First-principles data

Compound; Symmetry; Case; Method; Phonon-limited resistivity at 77 K by Ziman's formula [μΩ cm]
C2Hf3N; Immm; spin-orbit: if heavy; the Boltzmann equation for a metal (r2SCAN, scaled by Ziman's formula, with PBEsol's spin-orbit correction); 1.07